Simulation summary

tetragonal CoNi5 in P4/mmm, +1.5% (001) biaxial strain by DFT-r2SCAN -> density of states within about 0.2 eV of the Fermi level 1.112 states/eV per atom, spin polarisation near the Fermi level -76.55 %, largest spin moment on one atom 1.951 μB, energy relative to the unstrained cell 4.003 meV/atom, mean in-plane stress, positive in tension 4.085 GPa
monoclinic ScCr5 in C2/m by HISS -> density of states within about 0.2 eV of the Fermi level 0.640 states/eV per atom
Sr2CaGa2As4 in C2/m by DFT-PBEsol -> density of states within about 0.2 eV of the Fermi level 0.124 states/eV per atom
Y4Rh2Co2BC in I4/mmm, -1% uniaxial strain along [001] by DFT-r2SCAN -> density of states within about 0.2 eV of the Fermi level 0.356 states/eV per atom, spin polarisation near the Fermi level -14.05 %, largest spin moment on one atom 0.982 μB
monoclinic NbWS4 in P2/m by v2-sregTM -> density of states within about 0.2 eV of the Fermi level 0.532 states/eV per atom
LaAuCu2 in Cmcm by DFT-r2SCAN -> density of states within about 0.2 eV of the Fermi level 0.508 states/eV per atom, energy relative to the Amm2 structure -0.080 meV/atom
hexagonal ZrIrSi in P-62m by DFT-PBEsol -> density of states within about 0.2 eV of the Fermi level 0.507 states/eV per atom
rhombohedral GaCoF6 in R-3 by PBEsol+U (remark: doubtful: the average over energy may be far from the value at the Fermi level itself, and can even change the other way) -> density of states within about 0.2 eV of the Fermi level 0.588 states/eV per atom
MgLuNi4 in F-43m by PBEsol+SOC -> density of states within about 0.2 eV of the Fermi level 0.862 states/eV per atom
hexagonal Ni3C in P6322, +1.5% (10-10) biaxial strain by DFT-PBEsol -> density of states within about 0.2 eV of the Fermi level 0.651 states/eV per atom, energy relative to the unstrained cell 3.889 meV/atom, mean in-plane stress, positive in tension 4.412 GPa
trigonal Sn2SSe3 in P3m1 by r²SCAN+rVV10 -> density of states within about 0.2 eV of the Fermi level 0.353 states/eV per atom
tetragonal La2Ir4GaSi3 in P-4m2 by TASK -> density of states within about 0.2 eV of the Fermi level 0.521 states/eV per atom